DFT results

According to r2SCAN, a thin (11-20)-oriented layer of B1 Pt1 (ca. 9 Å thick, outermost platinum exchanged for palladium) has a calculated bandgap energy of 0.0 eV.

According to r²SCAN+D3(BJ), an atomically thin sheet of Ag1 I3 Pb1 in Cmc2_1, no. 36 (2L) has an energy of cleavage of 0.2 J m-2.

According to PBEsol, the Al4 Mg2 Sr3(010) surface in C2/m, no. 12 (7.2 Å slab) has a density of states N(E) averaged over approximately EF ± 0.2 eV of 0.667 states/eV per atom.

According to mBJ, NiTeO4 in P-1 has a calculated largest energy gap near the Fermi level of 1.792 eV and a calculated E_LUMO − E_HOMO of 1.792 eV.

At the MACE-MPA-0+D3(BJ) (machine-learned potential) level, the M'-DyTaO4(010) surface (5.4 Å slab) (remark: not the ground state) shows a surface energy γ of 0.9 J m-2.

At the PBEsol level, C3 Hf2 V1 in I4/mmm, no. 139 shows an elastic stiffness constant C33 of 580.8 GPa, an elastic stiffness constant C44 of 171.8 GPa, a Poisson's ratio (Voigt–Reuss–Hill average) of 0.204, a polycrystalline P-wave velocity of 6.824 km s⁻¹, a transverse elastic wave velocity in the polycrystal of 4.160 km s⁻¹ and a Debye temperature from elastic wave velocities of 612.3 K.

According to AM05, Ag substituting for Ni (site 6 of 7) in Co6Ni7Cu in P3m1 (14.3% Ag) has a density of states N(E) averaged over approximately EF ± 0.4 eV of 1.111 states/eV per atom, a spin polarization around the Fermi energy of -63.57 % and a largest atomic spin magnetic moment of 1.706 Bohr magnetons.

At the PBEsol level, CaNi3Al2 in P6/mmm shows a density of states N(E) averaged over approximately EF ± 0.4 eV of 0.457 states/eV per atom.

According to mBEEF, wurtzite BeO in P63mc has a calculated largest energy gap near the Fermi level of 8.854 eV and a calculated E_LUMO − E_HOMO of 8.854 eV. When it is measured, the band gap is 10.59 eV (ground-state structure, not zinc-blende).

At the HSE06 level, a thin (110)-oriented layer of Sr1 Tl1 (ca. 8 Å thick, outermost strontium exchanged for lithium) shows a density of states N(E) averaged over approximately EF ± 0.2 eV of 0.581 states/eV per atom.

At the r2SCAN level, Hf at the Zr position (Hf_Zr) in Ca4 N8 Ta1 Zr3 in R-3m, no. 166 (on 1 of 6 sublattice sites) shows a density of states N(E) averaged over approximately EF ± 0.4 eV of 0.129 states/eV per atom.

According to WC, a neutral In-on-Ti antisite in CuTi4InSe8 in I-4m2 (28-atom cell) has a density of states N(E) averaged over approximately EF ± 0.4 eV of 0.487 states/eV per atom, a spin polarization around the Fermi energy of 48.95 %, a total spin moment per cell of 5.397 Bohr magnetons and a largest atomic spin magnetic moment of 0.790 Bohr magnetons.